Ru [Fm-3m], Ge on Ru's site at the intrinsic stacking fault on (111) / r2SCAN (VASP) (remark: this method missed its lab check; the reference site may not be converged) / change in the fault energy per 1% of sites (estimated for a dilute random solution) 25.0 mJ/m²
isolated neutral C–Br diatomic system, most stable electronic state found, E = 0 for the dissociated atoms / scalar-relativistic LDA (remark: not checked against measurements) / interaction energy (0.9 Å apart) 60.77 eV / interaction energy (1 Å apart) 34.88 eV / interaction energy (1.1 Å apart) 18.59 eV / interaction energy (1.2 Å apart) 8.562 eV / interaction energy (1.3 Å apart) 2.508 eV / interaction energy (1.4 Å apart) -1.058 eV
non-crystalline InGaZnO4 formed by cooling at 3 kelvin per picosecond, O atom (neighbours Ga at 1.81 Å (which has 4 O), Ga at 1.84 Å (4 O), Zn at 1.92 Å (4 O)), defect-free, melt-quenched sample 4, broadened by 1 eV, energy scale aligned to the experimental peak of ZnO / r2SCAN with half a core hole (remark: not checked against measurements; a learned potential made the glass) / peak cross-section of the O K-edge absorption (1st of 3 peaks) 1.26 Mb / peak cross-section of the O K-edge absorption (2nd of 3 peaks) 1.04 Mb / peak cross-section of the O K-edge absorption (3rd of 3 peaks) 0.56 Mb
m-ZrO2, chromium replacing zirconium (Cr_Zr), N↑ − N↓ equivalent to 0 μB at q = +2 and 1 μB at q = +1 / DD-r2SCAN (remark: the same atoms are lower as another defect; the spin is unsure; a lower electronic state was found; the host also self-traps holes; such values missed their lab check) / vertical photoionization energy (hole release from charge +2) 1.91 eV
amorphous SiO2 with 4.1 F per nm², ligand transfer F* + Hacac → acac* + HF, which hands acac to a top Si atom (originally bonded to 3 O and 1 F), 1.45 nm² cell / HSE06-D3(BJ)//r2SCAN+rVV10 (remark: not checked against measurements; one patch of a glass that a learned potential made) / adsorption energy before reaction (negative if bound) -0.67 eV / reaction energy (from the separated reactants to the separated products) 0.42 eV / reaction energy (from the separated reactants to the adsorbed products, before desorption) 0.26 eV / desorption energy of the gaseous product 0.16 eV
Ag4 Lu1 [I4/m, #87], r2SCAN-relaxed structure / r2SCAN + Boltzmann transport with a constant mean free path (remark: not checked against measurements) / transverse orbital magnetoresistance Δρ/ρ (averaged over three axes, with field times mean free path at 100 T nm) 1.1 % / transverse orbital magnetoresistance Δρ/ρ (averaged over three axes, with field times mean free path at 1000 T nm) 32 % / longitudinal orbital magnetoresistance Δρ/ρ (averaged over three axes, with field times mean free path at 100 T nm) 0.73 % / longitudinal orbital magnetoresistance Δρ/ρ (averaged over three axes, with field times mean free path at 1000 T nm) 19 %
a-In–Ga–Zn–O with cation ratio In:Ga:Zn = 1:1:2, O atom (bonded to 1 In, 1 Ga and 3 Zn; to 1 Ga and 3 Zn without the defect; 3.08 Å from the defect) at an O vacancy (charge +2; the missing O was bonded to 2 Ga and 1 Zn; nearest metals Ga at 1.7 Å, Zn at 1.9 Å, Ga at 1.9 Å, Zn at 3.3 Å and In at 3.3 Å) / LAK on r2SCAN geometries (remark: such values missed their lab check; a learned potential made the glass; the structure isn't a minimum in HSE06; includes a lasting rearrangement of the glass) / quadrupole coupling C_Q of ¹⁷O 1.69 MHz
diamond cubic Si [Fd-3m, #227], vacancy (V_Si), charge -1, spin 1/2, about C2v symmetry, nucleus: Si with 4 Si at 2.35 to 2.36 Å, 3.99 Å from the atom with the most spin, mean of 4 alike / DD-PBE0 on HSE06 geometries (remark: not the lowest state that a search found; the ground state is unsure) / net spin on the atom (in its Voronoi cell) 0.017 electrons
HfBe5 [P6/mmm], r2SCAN structure / r2SCAN + SOC / product ρλ of resistivity and mean free path (constant mean free path, along a) 17.2 ×10⁻¹⁶ Ω m² / product ρλ of resistivity and mean free path (constant mean free path, along c) 21.9 ×10⁻¹⁶ Ω m² / product ρλ of resistivity and mean free path (constant mean free path, from the conductivity's mean over directions) 18.5 ×10⁻¹⁶ Ω m²
stack of Al-doped HfO2/SiO2 on Si(001), interface 4, the lower (001) face of Si against SiO2 / HISS (remark: one small model of the interface; the same calculation in HSE06 missed its lab check) / valence band offset (VBM of Si less that of amorphous SiO2) 4.32 eV / conduction band offset (CBM of amorphous SiO2 less that of Si) 2.81 eV
[AlBr(N(CH3)2)2] adsorbed on Al3Ta(110) terminated by a layer of Al atoms / optB88-vdW//rev-vdW-DF2 (remark: the same calculation in rev-vdW-DF2 missed its lab check) / adsorption energy (negative if bound) -3.17 eV / formation energy (against Al(s), HBr(g), CH4(g), NH3(g) and H2(g)) -1.29 eV
CCHCHC* dissociation to CCHCC* + H* at the (211) surface of rhodium / harmonic transition-state theory on optB88-vdW//rev-vdW-DF2 (remark: the same calculation in rev-vdW-DF2 missed its lab check on barriers) / log10 of the forward rate constant in s⁻¹ (200 °C) 1.6 / log10 of the forward rate constant in s⁻¹ (300 °C) 3.7 / log10 of the forward rate constant in s⁻¹ (400 °C) 5.2 / log10 of the backward rate constant in s⁻¹ (300 °C, per site at unit coverages) 7.7
a-In–Ga–Zn–O with cation ratio In:Ga:Zn = 2:1:3, O atom (neighbours Ga at 1.86 Å (which has 3 O), Zn at 2.02 Å (5 O), In at 2.39 Å (6 O), In at 2.41 Å (6 O); 2.91 Å from the defect) at an O vacancy (charge +1; the missing O was bonded to 1 In, 1 Ga and 2 Zn; nearest metals Ga at 1.8 Å, Zn at 2.2 Å, Zn at 2.3 Å, In at 2.5 Å and Zn at 3.5 Å) / LAK on r2SCAN geometries (remark: a learned potential made the glass; this form is never the stable one in HSE06) / net s spin on the atom (in its PAW sphere) 0.004 electrons / net p spin on the atom (in its PAW sphere) 0.058 electrons
regular Si-O bond near the interface of SiO2 on the polar faces of GaN, 1.3 Å into the amorphous SiO2 from interface 1, the Ga face, (0001), of GaN against SiO2, total charge 0, reaction: Si-O + HF → Si-F + H-O / HISS (remark: one path at one site in one model; not checked against measurements) / forward barrier 1.95 eV / reverse barrier 2.38 eV / reaction energy (final less initial state) -0.43 eV
Al self-diffusion along the Σ11 (332)[1-10] symmetric tilt grain boundary in fcc Al / r²SCAN (remark: this method missed its lab check) / migration barrier of the Al vacancy (along [1-10]) 0.41 eV / migration barrier of the Al vacancy (along [11-3]) 0.72 eV / migration barrier of the Al self-interstitial (along [1-10]) 0.50 eV
As_Si at a Si dangling-bond site backed by three O atoms near the SiO2/4H-SiC{0001} interface, in a-SiO2 4.6 Å from interface 1, the Si-face 4H-SiC(0001)/a-SiO2 interface / HSE (remark: one site in one model; not checked against measurements) / passivation reaction energy (negative if exothermic) exchanging atoms with grey As and Si (Fermi level at mid-gap of 4H-SiC) 1.94 eV
HfO2 glass, reaction Hf-O + HBr → Hf-Br + H-O of one molecule with one Hf-O bond, attack at the Hf of one HfO7 unit, on a typical 2.26 Å bond whose leaving O is shared by 4 Hf at 103°, 114° and 137° to it / PBE0-D3(BJ) on r2SCAN+rVV10 geometries (remark: a learned potential made the glass) / theoretical gap of the cell at Γ (before the molecule comes) 6.11 eV
nitrogen incorporated in place of oxygen in an amorphous In-Zn-O network (In-to-Zn ratio of 5 to 1), O site originally coordinated by Zn (1.90 Å) and two In (2.09, 2.22 Å), EF at the CBM, referenced to ½N2 and ½O2 / HSE (remark: a learned potential made the glass; not checked against measurements, and a related check on crystals missed; a single hole may be bound too weakly; one site in one model) / formation energy (charge 0) 4.50 eV
fluorinated m-ZrO2(-111) with 18.0 F/nm², reaction Zr(acac)* + F* + Hacac(g) → Zr(acac)2* + HF(g) at a top Zr atom (originally bonded to already come out onto the surface, 6.4 Å from its site, and has 6 F), rebuilt surface structure, A_cell = 1.33 nm² / ωB97M-V//r2SCAN+rVV10 (remark: not checked against measurements; crowded by its periodic images; includes a rearrangement of the surface; the surface has many rebuilt forms, and lower ones may exist; the surface is metastable, as it has a lower form) / reaction energy of the ligand's uptake -0.84 eV
Y-doped wurtzite AlN with Y on 25% of cation sites, confined to alternate (0001) planes, Al36Y12N48 cell at its equilibrium lattice parameters / r²SCAN (remark: not checked against measurements) / lattice constant a 3.284 Å / lattice constant c 5.199 Å
reaction W((CH3)3CN)2(N(CH3)2)2* → W((CH3)3CN)(N(CH3)2)2* + (CH3)3CN* on Si-terminated tetragonal WSi2(112) / r2SCAN+rVV10//rev-vdW-DF2 (remark: this method puts whole depositions too far uphill) / reaction energy (each species adsorbed separately) -1.63 eV
Ir(CH2CHCCH2)Cp adsorbed on Ir(211) / rev-vdW-DF2 (remark: this method missed its lab check) / formation energy (against Ir(s), CH4(g) and H2(g)) 6.42 eV
native oxide of Co metal (wurtzite CoO(0001) model, 5.7 bridging OH groups per nm²), reaction HfCl4 → HfCl3* + Cl*, lateral cell area: 1.40 nm² / r2SCAN+rVV10 (remark: this method missed its lab check on barriers; includes a rearrangement of the surface) / activation barrier (from the adsorbed state) 0.29 eV
tetragonal P42/nmc ZrO2 with Y substituting 6.25% of the cation sites and charge-compensating vacancies on 1.56% of the O sites, Zr30Y2O63 SQS supercell, one configuration, matched to the polar phase's (001) plane at -1% biaxial strain, own lowest-energy orientation / r²SCAN (remark: not checked against measurements) / shortest edge of the pseudocubic cell 5.037 Å / middle edge of the pseudocubic cell 5.129 Å / longest edge of the pseudocubic cell 5.243 Å
(2,4-dimethylpentadienyl)(ethylcyclopentadienyl)ruthenium adsorbed on TiN(111), with a full layer of O in the places of the next N, undissociated, 1.08 molecules/nm² / r2SCAN+rVV10 (remark: not checked against measurements; an idealized termination; a bond of the surface opens) / adsorption energy (negative if bound) -1.49 eV
clean Cu(111) vs. SiOCH modelled as methylated a-SiO2 with 2.8 Si-CH3/nm² and 1.4 OH/nm², initial uptake of bis(ethylcyclopentadienyl)ruthenium after the inhibitor methanethiol (100 Pa; a layer with a one-molecule gap in each cell wherever it stays), precursor supplied at 10 Pa / transition-state theory on rev-vdW-DF2//r2SCAN+rVV10 (no better than guessing on published processes) (remark: this method missed its lab check on sticking probabilities; first steps on ideal surfaces, not a film's selectivity; one patch of a glass that a learned potential made; the limits are for a further step that takes 1 s or no time; the slab may have a lower form; this approach missed its lab check on selectivity) / lower limit of log10 of the uptake rate on Cu(111) over that on SiOCH (150 °C) 1.2 / upper limit of log10 of the uptake rate on Cu(111) over that on SiOCH (150 °C) 4.1
gaseous CF3CH2OH, name: 2,2,2-trifluoroethanol / ωB97M-V//ωB97X-D3(BJ) (remark: the ion is at best metastable) / O 2p share of the extra electron's orbital in the fragmented anion 36 % / C 2p share of the extra electron's orbital in the fragmented anion 33 % / H 1s share of the extra electron's orbital in the fragmented anion 14 % / F 2p share of the extra electron's orbital in the fragmented anion 12 % / root-mean-square radius of the extra electron's orbital in the fragmented anion 1.8 Å
gaseous NbF3(NCO), name: trifluoro(isocyanato)niobium / ωB97M-V//ωB97X-D3(BJ) (remark: not checked against measurements) / adiabatic ionization energy 7.79 eV
zinc-blende Si0.5Ge0.5 [F-43m, #216], iridium replacing silicon (Ir_Si), ordered phase of the alloy, minimum-energy defect configuration at each q / HSE (remark: not checked against measurements) / change in formation energy at a hydrostatic volume change of -1.5% (charge +1, Fermi level at the valence band top) -2 meV / change in formation energy at a hydrostatic volume change of +1.5% (charge +1, Fermi level at the valence band top) 4 meV / change in formation energy at -2% biaxial strain in the (001) plane in the most favourable orientation (charge +1, Fermi level at the valence band top) 79 meV / change in formation energy at +2% biaxial strain in the (001) plane in the most favourable orientation (charge +1, Fermi level at the valence band top) 166 meV / change in formation energy at -1% strain under uniaxial stress along [110] in the most favourable orientation (charge +1, Fermi level at the valence band top) 68 meV / change in formation energy at +1% strain under uniaxial stress along [110] in the most favourable orientation (charge +1, Fermi level at the valence band top) 41 meV
Al at the Cu/rock-salt TaN coincidence interface (Cu(111) ∥ TaN(111), Ta-terminated), energetically preferred site, 0.72 nm² of interface per solute atom, 13:9 surface cells matched at 13.9°, mismatch strain of -2.3% and -2.3% taken up by TaN / r²SCAN (remark: an idealized interface, with no sites tried inside the TaN; the partner has distorted) / shortest Al-Cu distance from the solute 2.42 Å / shortest Al-Ta distance from the solute 2.81 Å / Bader charge of the Al solute 1.46 e / Voronoi volume of the Al solute 13.0 Å³
isolated neutral Ca–Ni diatomic system, lowest state identified, atoms colliding head-on, vs. initial relative kinetic energy / scalar-relativistic LDA (remark: not checked against measurements) / distance of closest approach (at 1000 eV) 0.506 Å / distance of closest approach (at 3000 eV) 0.339 Å
Cd1 Co1 La4 [F-43m, #216], r2SCAN-relaxed structure / GGA-PBEsol / mean Fermi velocity 1.55 ×10⁵ m/s